Calculated properties

O vacancy near the interface of nitrided SiO2 on 4H-SiC(11-20), 3.4 Å from interface 1 in a-SiO<sub>2</sub>, coordinated by 2 Si; HSE06 hybrid DFT (remark: one site in one model; a metastable level; this method missed its lab check; includes rebonding); vertical +2 → +1 trap level referenced to the VBM of 4H-SiC: 2.87 eV; reorganisation energy released in charge state +1 after vertical charge transition from +2: 2.68 eV; ΔQ = (Σ m<sub>i</sub> ΔR_i²)^½ between charge states +2 and +1: 13.3 amu^½ Å
interstitial H defect in the near-interface region of an Al<sub>2</sub>O<sub>3</sub>/4H-SiC(0001) stack, interface 2, Al<sub>2</sub>O<sub>3</sub> against the C face ((000-1)) of 4H-SiC, 5.1 Å into the 4H-SiC, bonded to 1 C and 1 Si when charged +1, to 3 Si when charged -1; HSE06 hybrid DFT (remark: one site in one model; a metastable level; this method missed its lab check; includes rebonding); vertical 0 → +1 trap level referenced to the VBM of 4H-SiC: 1.66 eV; reorganisation energy released in charge state +1 after vertical charge transition from 0: 0.64 eV; ΔQ = (Σ m<sub>i</sub> ΔR_i²)^½ between charge states +1 and 0: 4.0 amu^½ Å